First-principles data

| Crystal | System | Method | Remark | Infrared intensity (per cell, field normal to the surface) [km/mol] |
|---|---|---|---|---|
| SiO₂(101) (α-cristobalite, 4.9 single silanols/nm²) | band of the O-H stretch of hydrogen-bonded OH bonded to Si (one mode per cell) at the reacting site before the step Al-O-H* + Hf(NMe2)4 → Al-O-Hf(NMe2)3* + HNMe2 (earlier: AlMe3 monomer binds at O-H and loses Me as CH4, then H2O replaces the grafted group's Me with OH, releasing CH4 (twice)), 1.6 nm² cell | r2SCAN+rVV10 | not checked against measurements | 250 |